DFT results

Q: What does PBEsol Born charges give for the cell's unreacted N-H bonds (22, held in place) around the step N-H* + SiMe2(NMe2)2 → N-SiMe2(NMe2)* + HNMe2 on β-Si<sub>3</sub>N<sub>4</sub>(0001) covered with NH<sub>2</sub> (6.0 nm⁻²) and NH (6.0 nm⁻²) (A<sub>cell</sub> = 1.5 nm²) (remark: not checked against measurements; rough, from few k-points)?
A: The summed infrared intensity of their stretches (before the step, field normal to the surface) is 230 km/mol.

Task: estimate the PBEsol Born charges result for the cell's unreacted O-H bonds (4, held in place) around the step O-H* + SiMe3Cl → O-SiMe2Cl* + CH4 on amorphous SiO<sub>2</sub> surface carrying 4.1 × 10¹⁴ OH/cm² (A<sub>cell</sub> = 1.5 nm²) (remark: not checked against measurements; one small patch, and a learned potential made the glass; the product may have lower forms; rough, from few k-points).
Answer: summed infrared intensity of their stretches (after the step, field normal to the surface) 36 km/mol

Q: What does PBEsol Born charges give for the cell's unreacted Si-H bonds (4, held in place) around the step Si-H* + Hf(NEtMe)4 → Si-Hf(NEtMe)3* + HNEtMe on Si(111), with one H on each top Si atom (1.2 nm² cell) (remark: not checked against measurements; the product may have lower forms; rough, from few k-points)?
A: The summed infrared intensity of their stretches (after the step, field normal to the surface) is 49 km/mol.

Task: estimate the PBEsol Born charges result for the cell's unreacted Ge-H bonds (6, held in place) around the step Ge-H* + HfCl4 → Ge-HfCl3* + HCl on H-terminated Ge(100)-(2×1) (one H per dimer atom) (A<sub>cell</sub> = 1.3 nm²) (remark: not checked against measurements; the product may have lower forms; rough, from few k-points).
Answer: summed infrared intensity of their stretches (after the step, field normal to the surface) 80 km/mol

Q: What does PBEsol Born charges give for the cell's unreacted Ge-H bonds (2, held in place) around the step Si-H* + Hf(NMe2)4 → Si-Hf(NMe2)3* + HNMe2 on (2×1)-reconstructed Si<sub>0.5</sub>Ge<sub>0.5</sub>(100) surface with each dimer atom capped by a single H (A<sub>cell</sub> = 1.2 nm²) (remark: not checked against measurements; one random arrangement of the alloy; rough, from few k-points)?
A: The summed infrared intensity of their stretches (before the step, field normal to the surface) is 49 km/mol.

Q: What does PBEsol Born charges give for the cell's unreacted O-H bonds (16, held in place) around the step O-H* + SiMe3Cl → O-SiMe3* + HCl on OH-terminated α-Al<sub>2</sub>O<sub>3</sub>(0001) with 15.3 bridging OH nm⁻² (A<sub>cell</sub> = 1.4 nm²) (remark: not checked against measurements; the product may have lower forms; rough, from few k-points)?
A: The summed infrared intensity of their stretches (after the step, field normal to the surface) is 86 km/mol.